DFT results

At the r²SCAN level, Sr<sub>2</sub>ZrSe<sub>4</sub> (space group P2<sub>1</sub>/c) shows a ρ of 4.89 g cm⁻³, an energy above the lowest-energy combination of other phases of 73 meV/atom and a cohesive energy (E<sub>coh</sub>) of 4.73 eV/atom.